Calculated properties

Within PBEsol on HSE06 geometries, the (Na_Zn–N_O) defect complex in wurtzite OZn (P63mc) (charge -1, spin 1/2, about C3v symmetry, nucleus: Na with 3 O at 2.16 to 2.17 Å and 1 N at 2.30 Å, part of the defect, 2.3 Å from the atom with the most spin) (remark: the isotropic part lacks core polarization) is found to have an isotropic ²³Na hyperfine coupling a of 28.1 MHz and an axial ²³Na hyperfine coupling b (A∥ = a + 2b) of 8.50 MHz.